We ran r²SCAN on zinc on the indium site (Zn_In) in In2MgRh3 (space group P-3m1) (1 in every 12 substituted) and found that its density of states within about 0.4 eV of the Fermi level is 0.297 states/eV per atom.
When a neutral Si vacancy (next to 2 Hf, 9 Si, 1 Ti and 2 Zr) in Hf2ZrTiSi8 (space group C222) (24-atom cell, from the pure elements) is calculated with PET-OMat-S (machine-learned potential), the defect formation energy is 1.90 eV.
We ran GGA-PBEsol on a neutral Rh vacancy (14-fold site) in Mg2VRh5B2 (space group P4/mbm) (40-atom cell, from the pure elements) (remark: doubtful: a label or description may not fit the structure that was computed) and found that its defect formation energy is 2.82 eV.
When the neutral oxygen interstitial (O_i) in Au5Cu (space group P-62m) (36-atom host supercell, Cu-rich regime) is calculated with HSE (remark: doubtful: it includes the strain energy of another functional's geometry), the defect formation energy is 1.53 eV.
When a neutral Sb vacancy (site 4 of 4) in Sb4Te2Se (space group C2/m) (42-atom cell) is calculated with r2SCAN+D3(BJ), the mean outward shift of the defect site's first shell of neighbours is 0.044 Å and the largest shift of a host atom is 0.261 Å.
When a neutral O vacancy (site 4 of 4) in TiGe3O8 (space group P2/m) (48-atom cell, from the pure elements) is calculated with SevenNet-0 (machine-learned potential), the defect formation energy is 4.96 eV.
We ran DFT-LDA on a sheet of Ge2SnTe3 (space group P3m1) (2-layer-thick film) (remark: doubtful) and found that its work function is 3.97 eV.
When aluminum on the germanium site (Al_Ge) (site 3 of 3) in Ge3Si (space group Pmma) (1 in every 24 substituted) is calculated with MACE-MPA-0 (machine-learned potential), the substitution energy is 0.31 eV.
When YRuRhSn (space group F-43m) is calculated with OFR2, the density of states within about 0.2 eV of the Fermi level is 0.154 states/eV per atom and the mean Fermi velocity is 4.001 10⁵ m/s.
When Ru substituting for In (site 1 of 4) in In2AlP2As (space group P3m1) (1 in 16) is calculated with r2SCAN+D3(BJ) (remark: doubtful), the net spin moment of the cell is 1 μB and the largest spin moment on one atom is 0.448 μB.
We ran HSE on the Pd3Te2(110) surface (space group Cmcm) (11.1 Å thick layer) and found that its work function is 4.89 eV.
We ran r2SCAN+SOC on carbon on the nitrogen site (C_N) (site 4 of 8) in N8Sc5Y3 (space group Cm) (1 in every 16 substituted) (remark: doubtful: it includes the strain energy of another functional's geometry) and found that its substitution energy is 4.17 eV.
When potassium on the calcium site (K_Ca) (site 1 of 2) in AgCa2O6Ru (space group R3) (1 in every 14 substituted) is calculated with HSE (remark: doubtful: the run may have ended in a false, metastable or unconverged electronic or spin state), the theoretical gap between filled and empty levels is 0.000 eV.
When tellurium on the selenium site (Te_Se) (site 3 of 3) in GaIn5S3Se3 (space group P3m1) (with 8.33% tellurium) is calculated with DD-r2SCANH+SOC, the theoretical widest gap near the Fermi level is 1.717 eV and the theoretical gap between filled and empty levels is 1.717 eV.
We ran r²SCAN on the Ni3Pd(110) surface (space group P4/mmm) (5.5 Å thick layer) and found that its density of states within about 0.2 eV of the Fermi level is 1.247 states/eV per atom, its spin polarisation near the Fermi level is -78.12 % and its largest spin moment on one atom is 0.893 μB.
We ran HLE16 on nickel on the tantalum site (Ni_Ta) in wolframite-type O4ScTa (1 in every 4 substituted) (remark: doubtful: the moment doesn't fit the electron count, so bands are partly filled on this k-mesh) and found that its net spin moment of the cell is 2.461 μB and its largest spin moment on one atom is 0.740 μB.